- Ba2Si3O8 (space group P2_1), -0.75% isotropic strain within the (001) plane: PBEsol energy relative to the unstrained structure 0.543 meV atom⁻¹, avg. in-plane stress (+ = tension) -0.756 GPa
- Ag2LiMg3 (space group P4/mmm): LDA density of electronic states g(E) within roughly 0.2 eV on either side of the Fermi level 0.323 states/eV per atom
- NbGaO4 (space group C2/m): RPA@r2SCAN heat of formation -2.50 eV/atom
- TaZr7Si8 (space group Cm): r2SCAN density of electronic states g(E) within roughly 0.4 eV on either side of the Fermi level 0.324 states/eV per atom
- Hf2FePtSb2 (space group I-42d): MACE-MPA-0 (machine-learned potential) bulk modulus B 139 GPa
- CuPN2 (space group I-42d): PET-MAD-S 1.6 (machine-learned potential) volume 9.5 A^3/atom
- BiCd2AcO6 (space group R3): MGGAC hole eff. mass (directional harmonic avg.) 2.700 m_0
- SbScO3 (space group R3m): HSE06 volume 14.9 A^3/atom
- Pb2H2Cl4 (space group P21/c): LDA electron effective mass 0.77 m_0
- Ga2Se2Te (space group I4_1md), -1.5% isotropic strain within the (001) plane: MACE-MPA-0 (machine-learned potential) energy relative to the unstrained structure 2.433 meV atom⁻¹, avg. in-plane stress (+ = tension) -0.891 GPa
- C4H20Cl6Ir2O6 (space group P-1): HSE06+D3 calculated Eg^dir 3.781 eV
- Sn2MnMgO6 (space group R3): r2SCAN+rVV10 calculated band-gap energy 0.91 eV